## tin zinc telluride SnZnTe2 (space group R-3m, No. 166)
SevenNet-l3i5 (machine-learned potential) results
E_f: -0.20 eV/atom

## lithium nitride Li3N (space group P6/mmm, No. 191), biaxial ε∥ = -1%, (0001) plane
PBE results
lattice strain Δd/d0 of the (0001) planes: 0.101 %